First-principles data

Formula  Space group  System  Method  Theoretical E_gap [eV]
zirconium titanium nickel silicide ZrTi2Ni3Si3  No. 156  +3% equibiaxial strain in (0001), other strain components zero  GW (G₀W₀@r2SCAN)  1.12